DFT results

Compound, Symmetry, System, Functional, Mean outward shift of the defect site's first shell of neighbours [Å], Largest shift of a host atom [Å]
CdHg2SeTe2, P3m1, "neutral Cd vacancy, 24-atom cell", r2SCAN, -0.117, 0.291
B20 CoSi, P2_13, "neutral Co monovacancy (V_Co), 32-atom cell", PBEsol, -0.032, 0.087
TiSi2O6, C2, "neutral O monovacancy (V_O) (site 3 of 3), 36-atom cell", PBE, -0.284, 0.374
PdSeS, P2_12_12_1, "neutral antisite Se on the S sublattice (Se_S), 24-atom cell", PBEsol, 0.043, 0.071
ordered Ge1.5Si1.5N4, P-6, "neutral antisite Ge on the Si sublattice (Ge_Si), 28-atom cell", PBE, 0.082, 0.092
ScTaO4, Cmmm, "neutral O monovacancy (V_O) (next to 1 Sc and 2 Ta), under -1.6% of biaxial strain in the (001) plane ({001} on the underlying tetragonal axes), 24-atom cell", PBEsol, 0.018, 0.219
BaSr2Ti3O9, P4/mmm, "neutral O vacancy (site 1 of 4), 30-atom cell", PBEsol, 0.098, 0.266
ordered RbLiSe0.5S0.5, P2_1/m, "neutral Se monovacancy (V_Se), 24-atom cell", r2SCAN, 0.040, 0.083
NaScZn4As4, P-1, "neutral antisite Zn on the As sublattice (Zn_As) (next to 1 Na, 2 Sc and 4 Zn), 30-atom cell", PBEsol, -0.027, 0.161
BiSb3SeTe5, Cm, "neutral antisite Bi on the Sb sublattice (Bi_Sb) (site 3 of 3), 30-atom cell", PBE+D3(BJ), 0.051, 0.074
ordered MoS0.5Se0.5Te, P3m1, "neutral Te monovacancy (V_Te) (site 2 of 2), 24-atom cell", PBE+D3(BJ), -0.048, 0.071
SrCu2Sb2, P4/nmm, "neutral Cu-on-Sb antisite (5-fold site), 30-atom cell", PBE, -0.157, 0.186
ordered Si0.5Ge0.5, Pm, "neutral Si monovacancy (V_Si) (site 4 of 4), 32-atom cell", PBE, -0.211, 0.580
stannite Cu2ZnGeS4, I-42m, "neutral S monovacancy (V_S), 32-atom cell", PBEsol, 0.307, 0.717
GeSi3O8, C2, "neutral Ge-on-Si antisite (site 1 of 2), 24-atom cell", PBEsol, 0.119, 0.159
In3GaAl2N6, P3m1, "neutral antisite Al on the In sublattice (Al_In) (site 2 of 3), 36-atom cell", PBEsol, -0.209, 0.228
NbWSi4, C2/m, "neutral antisite W on the Nb sublattice (W_Nb), 36-atom cell", PBE, -0.014, 0.018
Ga5AlAs6, P3m1, "neutral As monovacancy (V_As) (site 2 of 6), 36-atom cell", PBEsol, -0.316, 0.446
ordered In2S2.5Se0.5, C2, "neutral antisite S on the Se sublattice (S_Se), 40-atom cell", r2SCAN, -0.067, 0.102
ZnS, Cm, "neutral S monovacancy (V_S) (site 4 of 5), 30-atom cell", PBE, -0.246, 0.486
ordered Ge0.7Si0.3, P1, "neutral Ge monovacancy (V_Ge) (site 2 of 7), 30-atom cell", PBE, -0.336, 0.352
TaNbN, P4/nmm, "neutral Ta monovacancy (V_Ta), 24-atom cell", PBE, 0.039, 0.201
ZnSiO3, P-1, "neutral Zn monovacancy (V_Zn), 30-atom cell", PBEsol, 0.121, 0.259
LiGeNbO5, Pnma, "neutral antisite Li on the Nb sublattice (Li_Nb), 32-atom cell", PBE, 0.005, 0.417